Simulation summary

[r2SCAN] CdMgSSe (space group P3m1), Sb_{Mg} center, 1-in-9 replacement (remark: doubtful: the moment doesn't fit the electron count, so bands are partly filled on this k-mesh): total spin moment per cell = 0.750 μ_B, maximum site-projected spin moment = 0.196 μ_B